formula & space group & case & method & mean distance from C to 4 C neighbours (for the defect's C) [Å] \\
\hline
4H-carborundum & P6_3mc & carbon-on-silicon antisite defect (C(Si)), 4H host, defect with charge 0 and trigonal C3v symmetry & HSE06 at r²SCAN's lattice & 1.669 \\